Simulation summary

At the r²SCAN level, CsCaP in #129 (P = 4 GPa) shows a change in volume of -11.81 %.